V solute atom at the [001] symmetric tilt Σ5 (310) grain boundary in face-centred cubic Cu (one solute atom per 0.81 nm²) was studied in PBEsol (remark: the same calculation in r2SCAN missed its lab check), where its segregation energy at the preferred site with respect to the substitutional position in bulk Cu (negative = exothermic) equals -0.52 eV.